Calculated properties

* rhombohedral KH₃F₄ in R3: r2SCAN meta-GGA density 1.60 g/cm³
* orthorhombic Si₂H₂Te in Cmcm: r2SCAN+rVV10 density 2.97 g/cm³, energy above competing phases 78 meV/atom, cohesive energy 3.31 eV/atom
* Mo2ReSiC in Cmcm: r2SCAN meta-GGA density 10.73 g/cm³, energy above competing phases 153 meV/atom, cohesive energy 6.32 eV/atom, states at Fermi level 0.67 per eV per atom
* orthorhombic Ca₄AsCl₅ in Cmmm: r2SCAN meta-GGA density 2.47 g/cm³, energy above competing phases 31 meV/atom, cohesive energy 4.18 eV/atom
* monoclinic ZnInGeN₃ in P2₁: r2SCAN meta-GGA density 6.44 g/cm³, energy above competing phases 44 meV/atom, cohesive energy 3.90 eV/atom
* monoclinic CuZnSn₃P₅ in P2₁: r2SCAN+rVV10 density 4.75 g/cm³, energy above competing phases 15 meV/atom, cohesive energy 3.56 eV/atom
* rhombohedral ZrTaO₃(BO₃) in R3: r2SCAN+rVV10 density 6.23 g/cm³, energy above competing phases 158 meV/atom, cohesive energy 7.29 eV/atom
* SrMg5As4 in P-3m1: r2SCAN+rVV10 density 3.70 g/cm³, energy above competing phases 15 meV/atom, cohesive energy 3.28 eV/atom